[first-order quasi-harmonic phonons in HSE06 (with r2SCAN's k-mesh correction)] Cu2Ag6Zn3Si2 (I-43m): degree of cancellation of the positive part of the thermal expansion by negative-γ phonon modes at room temperature with the HSE06 hybrid functional = 0.00 %